Calculated properties

1. Ni5CoTi6 (C2/m): vdW-DF2 (remark: doubtful: it includes the strain energy of another functional's geometry) mixing enthalpy with respect to Immm TiCo and Immm TiNi 4.343 meV per atom